Simulation summary

| crystal | symmetry | system | functional | remark | surface energy per unit area [J m-2] |
|---|---|---|---|---|---|
| Mn3Fe3BP2 | P-62m, #189 | (10-11) facet | r²SCAN | - | 2.03 |
| AgCo3O6 | Cmcm, #63 | (001) facet | r²SCAN | - | 0.44 |
| La3Ga5SiO14 | P3 | (02-21) surface | r²SCAN | may be polar | 1.27 |
| SrNd2Ga2O7 | P1, #1 | (31-1) facet | r²SCAN | - | 1.35 |